First-principles data

compound	space group	case	functional	remark	Bader charge [e]	shortest O-Si distance [Å]
tetragonal silicon dioxide (SiO2)	P42/mnm	(001) slab, 16.0 Å rutile-type slab, stepped cut, in-plane cell a = 5.92 Å, b = 5.92 Å, O at 1.43 Å depth below the outermost atom	r2SCAN	may depend on the slab's thickness	-1.63	1.674